1. Sr2SbAs5 (Cm): r²SCAN+D3(BJ) energy of mixing from SrSb3 and SrAs3 in the C2/m structure 5.441 meV/atom